FrInTe2 in P63/mmc by HSE06 (remark: without LO-TO splitting) → highest zone-center phonon frequency 161 cm⁻¹
Sr2AgMg in Amm2 by HSEsol (remark: without LO-TO splitting) → highest zone-center phonon frequency 199 cm⁻¹
InGa2N3 in P3m1, using the InAl2N3 cell parameters by SevenNet-l3i5 (machine-learned potential) (remark: without LO-TO splitting) → highest zone-center phonon frequency 695 cm⁻¹
SbGaSSe2 in R3m by HSE06+D3 (remark: without LO-TO splitting) → highest zone-center phonon frequency 416 cm⁻¹